Computed values

formula, system, functional, remark, ΔE_mix vs. isostructural 2D Sb₂S₃ and 2D Sb₂Se₃ [meV atom⁻¹]
Sb₄Se₅S, 2D form, HSEsol, doubtful: it includes the strain energy of another functional's geometry, -3.070